First-principles data

tetragonal BeTe₄Zn₃ (space group I4̄2m), point defect Sb_Te, on 1 of 16 sublattice sites | MACE-MPA-0 (machine-learned potential) | substitution energy: 1.33 eV
monoclinic Mo₁₁Ti (space group C2/m), point defect Hf_Mo (site 4 of 5), on 1 of 33 sublattice sites | MACE-MPA-0 (machine-learned potential) | substitution energy: 0.06 eV